* Co₃PtCu₄ (P2/m), biaxial ε_∥ = +1.6%, (001) plane: PBEsol electronic DOS in a window of about ±0.2 eV centered on the Fermi energy 0.987 states/eV per atom, spin polarisation of the electronic states near the Fermi level -62.84 %, maximum atom-resolved spin moment 1.717 μ_B, E(ε) − E(0) 2.936 meV/atom, average in-plane stress (tensile positive) 2.437 GPa
* Sc₅Ag₄Cd (P4/mmm): r2SCAN-L electronic DOS in a window of about ±0.2 eV centered on the Fermi energy 0.865 states/eV per atom
* GaAl₂BSb₄ (Imm2): r²SCAN electronic DOS in a window of about ±0.2 eV centered on the Fermi energy 0.400 states/eV per atom
* Rh₃Ni₃Cu (Cm), using the Co₃Ni₃Cu cell parameters: PBEsol electronic DOS in a window of about ±0.2 eV centered on the Fermi energy 1.525 states/eV per atom
* rock-salt niobium monocarbide: HSE06 electronic DOS in a window of about ±0.2 eV centered on the Fermi energy 0.294 states/eV per atom, average Fermi velocity 10.03 10⁵ m/s, G_VRH 230.1 GPa, E_VRH 560.7 GPa, elastic tensor component C11 722.7 GPa, elastic tensor component C12 136.8 GPa; vs experiment: shear modulus 182 GPa, Young's modulus 580 GPa, C11 620 GPa (rock salt, single crystal), C12 200 GPa (rock salt, single crystal)
* Ti₄Pd₂Si₃Ge (Amm2): LAK electronic DOS in a window of about ±0.2 eV centered on the Fermi energy 0.476 states/eV per atom
* MnFe₅Pd₂ (Pmmm): r²SCAN electronic DOS in a window of about ±0.2 eV centered on the Fermi energy 0.614 states/eV per atom, spin polarisation of the electronic states near the Fermi level -55.48 %, maximum atom-resolved spin moment 3.849 μ_B
* TiHg (P4/nmm): r²SCAN electronic DOS in a window of about ±0.2 eV centered on the Fermi energy 0.707 states/eV per atom, average Fermi velocity 3.885 10⁵ m/s, spin polarisation of the electronic states near the Fermi level 51.18 %, maximum atom-resolved spin moment 0.436 μ_B